Simulation summary

| Formula | Method | Remark | Harmonic c_V at 500 K [J g⁻¹ K⁻¹] | Harmonic c_V at 600 K [J g⁻¹ K⁻¹] |
|---|---|---|---|---|
| melt-quenched amorphous 83ZnO·17In₂O₃ | r²SCAN+rVV10 | a learned potential made the glass | 0.501 | 0.514 |